Computed values

formula & symmetry & functional & result \\
\hline
Hf$_5$ZrZn$_6$ & No. 71 & r2SCAN & field gradient Vzz (Zr) 0.27 ×10²¹ V/m²; field gradient's asymmetry (Zr) 0.09; quadrupole coupling size (Zr) 1.14 MHz; highest NQR line (Zr) 0.340 MHz \\
Cs$_3$LaNp$_2$Te$_6$ & No. 12 & r2SCAN+rVV10 & field gradient Vzz (La) 2.35 ×10²¹ V/m²; field gradient's asymmetry (La) 0.17; quadrupole coupling size (La) 11.7 MHz; highest NQR line (La) 2.50 MHz \\
Ba$_2$Ca(HPO$_4$)$_2$(H$_2$PO$_4$)$_2$ & No. 14 & r2SCAN & field gradient Vzz (Ba) 7.29 ×10²¹ V/m²; field gradient's asymmetry (Ba) 0.82; quadrupole coupling size (Ba) 41.6 MHz; highest NQR line (Ba) 23.0 MHz; field gradient Vzz (Ca) -2.02 ×10²¹ V/m²; field gradient's asymmetry (Ca) 0.35 \\
Ca$_4$MgAg & No. 123 & r2SCAN & field gradient Vzz (Mg) 0.00 ×10²¹ V/m²; field gradient Vzz (Ag) -1.45 ×10²¹ V/m²; field gradient's asymmetry (Ag) 0.00 \\
CaMg$_2$Au$_8$ & No. 12 & r2SCAN & field gradient Vzz (Ca) -0.77 ×10²¹ V/m²; field gradient's asymmetry (Ca) 0.79; quadrupole coupling size (Ca) 0.758 MHz; highest NQR line (Ca) 0.152 MHz; field gradient Vzz (Mg) 0.51 ×10²¹ V/m²; field gradient's asymmetry (Mg) 0.70 \\
K$_3$NaIn$_2$Br$_6$ & No. 12 & r2SCAN+rVV10 & field gradient Vzz (Na) 0.012 ×10²¹ V/m²; field gradient's asymmetry (Na) 0.64; quadrupole coupling size (Na) 0.031 MHz; highest NQR line (Na) 0.016 MHz; field gradient Vzz (In) 0.67 ×10²¹ V/m²; field gradient's asymmetry (In) 0.08 \\
Ba$_6$Sb$_2$I$_3$Cl & No. 12 & r2SCAN+rVV10 & field gradient Vzz (Sb) -3.42 ×10²¹ V/m²; field gradient's asymmetry (Sb) 0.60; quadrupole coupling size (Sb) 45.0 MHz; highest NQR line (Sb) 12.7 MHz; field gradient Vzz (Cl) -1.85 ×10²¹ V/m²; field gradient's asymmetry (Cl) 0.06 \\
Mg14ZrZn & P-6m2 & r2SCAN & field gradient Vzz (Zr) 2.16 ×10²¹ V/m²; field gradient's asymmetry (Zr) 0.00; quadrupole coupling size (Zr) 9.19 MHz; highest NQR line (Zr) 2.76 MHz; field gradient Vzz (Zn) 0.46 ×10²¹ V/m²; field gradient's asymmetry (Zn) 0.00 \\
Y$_2$ScMg$_6$ & No. 191 & r2SCAN & field gradient Vzz (Y) 2.22 ×10²¹ V/m²; field gradient's asymmetry (Y) 0.00; field gradient Vzz (Sc) -3.37 ×10²¹ V/m²; field gradient's asymmetry (Sc) 0.00; quadrupole coupling size (Sc) 17.9 MHz; highest NQR line (Sc) 3.84 MHz \\
Ag$_3$AsS$_4$ & No. 121 & r2SCAN & field gradient Vzz (As) 0.186 ×10²¹ V/m²; field gradient's asymmetry (As) 0.00; quadrupole coupling size (As) 1.40 MHz; highest NQR line (As) 0.699 MHz; field gradient Vzz (S) 20.2 ×10²¹ V/m²; field gradient's asymmetry (S) 0.03 \\
V6Mo2Mn & C2/m & r2SCAN & field gradient Vzz (Mo) -3.81 ×10²¹ V/m²; field gradient's asymmetry (Mo) 0.77; quadrupole coupling size (Mo) 2.03 MHz; highest NQR line (Mo) 0.557 MHz; field gradient Vzz (Mn) 0.59 ×10²¹ V/m²; field gradient's asymmetry (Mn) 0.02 \\
NaScB$_{14}$ & No. 74 & r2SCAN & field gradient Vzz (Na) 1.18 ×10²¹ V/m²; field gradient's asymmetry (Na) 0.53; quadrupole coupling size (Na) 2.97 MHz; highest NQR line (Na) 1.56 MHz; field gradient Vzz (Sc) -9.21 ×10²¹ V/m²; field gradient's asymmetry (Sc) 0.85 \\